Calculated properties

[r²SCAN+rVV10] rearranged bare β-Ga2O3(010) after HBr adsorption to a coverage of 10.2 nm⁻², 1.37 nm² supercell (remark: a rebuilt layer, which a real surface needn't reach; from a provisional projection): average ICOHP of the Br-Ga bonds for added Br coordinated to 1 Ga = -6.06 eV, ⟨ICOBI⟩(Br–Ga), added Br, CN_Ga = 1 = 0.86
[RPBE-D3//r²SCAN+rVV10] (benzene)(1,3-cyclohexadiene)ruthenium adsorbed on hydroxylated monoclinic HfO2(-111), with 2.3 terminal OH and 2.3 bridging OH per nm², molecularly adsorbed at 0.76 per nm² (remark: not checked against measurements): adsorption energy E_ads (negative = exothermic) = -0.85 eV
[B2GP-PLYP-D3(BJ)//ωB97X-D3(BJ)] production of OH⁻ plus TiCl2(OH) by dissociative attachment of a free electron to vapor-phase TiCl2(OH)2 (remark: not checked against measurements): 0 K thermochemical threshold energy = 2.73 eV
[rev-vdW-DF2] CH3CH2CH2(ad) → CH3CHCH2(ad) + H(ad) on β-Mo2N(001) (Mo/N-terminated) (remark: not checked against measurements): ΔE of reaction with adsorbates at infinite separation = -0.45 eV
[r²SCAN] Sc impurity at the Σ9 (114)[1-10] symmetric tilt grain boundary in body-centered cubic Mo, solute on the Mo site 2.6 Å away from the interface plane, boundary area of 0.84 nm² per solute atom (remark: this method missed its lab check): E_seg vs. substitutional solute in bulk Mo (E_seg < 0: segregation favored) = -0.03 eV
[r²SCAN] coincidence interface of tetragonal WSi2(110) with Ti-terminated TiN(111), 4:9 coincidence cell, rotation angle 0.2°, TiN strained by 1.2% and 0.4% (remark: not checked against measurements; an idealized interface): cleavage work within the WSi2 film or substrate, leaving its interfacial layer attached = 4.30 J m-2
[ωB97M-V/C-PCM//B3LYP-D4] the aqueous cleavage of the Ge-H bond of Ge(SiH3)2F-H (a cluster model of SiGe) by OH⁻, 3 further explicit waters, etchant at 1 mol/L, associative path (remark: this method missed its lab check): complexation free energy at 25 °C (reactant complex minus separated reactants) = 26.5 kJ/mol, ΔG(separated reactants → intermediate adduct) at 25 °C = -14.9 kJ/mol, free-energy change at 25 °C on going from the separated reactants to the second transition state (in which Ge–H breaks and 2 H transfers occur) = 85.1 kJ/mol, Gibbs free energy change from the separated reactants to the product complex at 25 °C = -31.5 kJ/mol
[transition-state theory on r²SCAN+rVV10] bare TiN(100) slab, tricarbonyl(trimethylenemethane)ruthenium adsorbed on a full inhibitor layer of thiophene (bound by thiophene → C4H3S* + ½ H2; 3.9 per nm²), 1.78 nm² supercell, gas pressure 10 Pa (remark: not checked against measurements; with estimated vibrations): log10(equilibrium coverage) of the molecularly adsorbed species at 250 °C, as a fraction of sites and with reactions neglected = -7.3
[RPBE] 5-atom Co cluster on the Ti(0001) surface, unreacted adsorbed state (remark: the same calculation in r2SCAN+rVV10 missed its lab check; a larger cell may hold a lower, longer shape; the slab's magnetism may be an artefact; its magnetic state differs between methods): energy of the heaped or upright form less the flat-lying form = 2.10 eV
[r²SCAN+rVV10] H-covered Ge(110) with one adatom bound to each topmost Ge, etch step (*Ge)(*GeH)2GeF + HF(g) + NH3(g) → (*Ge)(*GeH)GeF2 + *GeH2 + NH3(g) (HF breaking the Ge-Ge chain bond, with NH3 as the proton's relay), cell area 1.36 nm²: change in the slab's outward dipole per simulation cell on going from the unreacted surface to the saddle point = 0.17 e Å, net charge on the reacting F atom at the transition state from Hirshfeld population analysis = -0.27 e, net charge on the reacting N atom at the transition state from Hirshfeld population analysis = -0.19 e, outward surface dipole change per cell from before to after the step, with any gas-phase product removed = -0.08 e Å
[GGA-PBEsol] supported Ru_6 cluster on bare RuAl(110), unreacted adsorbed state (remark: the same calculation in r2SCAN+rVV10 missed its lab check; a larger cell may hold a lower, longer shape): energy of the heaped or upright form less the flat-lying form = 0.87 eV
[transition-state theory on HSE06-D3(BJ)//r²SCAN+rVV10] otherwise H-covered Si(001)-2×1, with one C atom in the nearest like top site that isn't bonded to the site, reaction SiHCl3(g) → SiHCl2* + Cl* (dissociative adsorption) at the two atoms of one dimer (bare Si and bare Si), 2.36 nm² cell (remark: r2SCAN+rVV10 missed its lab check on barriers): log10 k_ads→TS (k in s⁻¹) at 800 °C = 10.7, log10 k_ads→TS (k in s⁻¹) at 1000 °C = 10.9